Computed values

Ca2BrF3 [Pn-3m] by DFT-r2SCAN (remark: doubtful) -> harmonic mean of the directional hole effective masses 1.134 m_e
AgGa2AsSe2 [#119] by DFT-r2SCAN -> harmonic mean of the directional hole effective masses 0.132 m_e
K4ZnSb2 [#166] by DFT-HSE06 (remark: doubtful) -> harmonic mean of the directional hole effective masses 1.538 m_e
ScVO4 [C2/m] by DFT-PBEsol (remark: doubtful: two programs disagree under PBEsol) -> harmonic mean of the directional hole effective masses 2.825 m_e
CdHg2ZnTe4 [#38] by DFT-r2SCAN -> harmonic mean of the directional hole effective masses 0.080 m_e, max. Γ phonon freq. (computed cell) 160.8 cm⁻¹, formation energy referenced to the Amm2 phases of Cd3ZnTe4 and Hg3ZnTe4 1.608 meV atom⁻¹
GaAl2P2Sb [#44] by DFT (LDA) -> harmonic mean of the directional hole effective masses 0.237 m_e, G_Hill 41.11 GPa, Young's modulus E in the Hill approximation 104.7 GPa, polycrystalline Poisson's ratio ν (Hill average) 0.274, empirically predicted hardness H_V 6.208 GPa
Ga3Al2As4Sb [#160] by DFT-r2SCAN (remark: doubtful: the gap is so narrow that the bands may be inverted) -> harmonic mean of the directional hole effective masses 0.187 m_e
LuAuOS [#67] by DFT-r2SCAN (remark: doubtful) -> harmonic mean of the directional hole effective masses 0.293 m_e
Sr2CaSbCl3 [P4/mmm] by DFT-r2SCAN -> harmonic mean of the directional hole effective masses 0.380 m_e, max. Γ phonon freq. (computed cell) 237.8 cm⁻¹
Sr2Mg2SiGe [Pmc21] by mBJ -> harmonic mean of the directional hole effective masses 0.292 m_e
Cd2AgAlTe4 [I-42m] by DFT-PBEsol -> harmonic mean of the directional hole effective masses 0.226 m_e, G_Hill 15.56 GPa, Young's modulus E in the Hill approximation 41.90 GPa, single-crystal elastic constant C11 58.89 GPa, single-crystal elastic constant C12 38.60 GPa
TiSi5C6 [#156] by DFT-PBEsol -> harmonic mean of the directional hole effective masses 0.779 m_e, G_Hill 85.59 GPa, Young's modulus E in the Hill approximation 226.1 GPa, single-crystal elastic constant C11 442.3 GPa, single-crystal elastic constant C12 112.8 GPa